DFT results

Crystal & Symmetry & Case & Theory & Result \\
\hline
GaPt5Zn4 & P4/mmm, tetragonal & - & PBEsol & density of electronic states g(E) within roughly 0.2 eV on either side of the Fermi level 0.230 states/eV per atom; GH 68.58 GPa; E_VRH 184.9 GPa; elastic stiffness constant C11 335.1 GPa; elastic stiffness constant C12 111.2 GPa; elastic stiffness constant C13 172.1 GPa \\
GaMgPd2 & P63/mmc, hexagonal & aluminum at the gallium position, site fraction 1/8 & r2SCAN & energy of substitution -0.31 eV \\